At the DFT (PBEsol) level, Sc$_{4}$SnGeO$_{4}$ [#65] shows an E$_{f}$ of -2.50 eV atom⁻¹.
According to r2SCAN+SOC, Ag$_{4}$Pd$_{2}$InSb [#71] (remark: doubtful: it includes the strain energy of another functional's geometry) has an E$_{f}$ of -0.11 eV atom⁻¹.
At the DFT (r2SCAN) level, CoPtSn$_{8}$ [#21] shows an E$_{f}$ of -0.07 eV atom⁻¹.
According to vdW-DF-cx, NiAl$_{2}$B$_{2}$ [#127] (remark: doubtful: it includes the strain energy of another functional's geometry) has an E$_{f}$ of -0.21 eV atom⁻¹.
According to DFT (LDA), Ba$_{3}$Sr$_{3}$Sn$_{2}$Te$_{8}$ [#6] (remark: doubtful: it includes the strain energy of another functional's geometry) has an E$_{f}$ of -1.41 eV atom⁻¹.
At the SevenNet-0 (machine-learned potential) level, La$_{2}$Y$_{2}$SnGeO [#63] shows an E$_{f}$ of -1.47 eV atom⁻¹.
According to MACE-MPA-0 (machine-learned potential), AgAu$_{3}$Hg$_{2}$O$_{8}$ [#2] has an E$_{f}$ of -0.28 eV atom⁻¹.
According to DFT (PBEsol), Co2Ni2Cu [P-3m1] has an E$_{f}$ of 0.00 eV atom⁻¹.